Calculated properties

Compound; Space group; System; Theory; Surface energy per unit area [J/m^2]
YCo2Si2; I4/mmm; (100) surface, 5.7 Å film; PET-OMAD-S (machine-learned potential); 2.26